First-principles data

At2 Pb1, two-dimensional structure by r2SCAN+rVV10 => calculated band gap 2.39 eV
AlB2-type HfB₂ by r²SCAN => formation energy from the elements -1.07 eV atom⁻¹ [expt.: formation enthalpy = -80 kcal/mol (298 K)]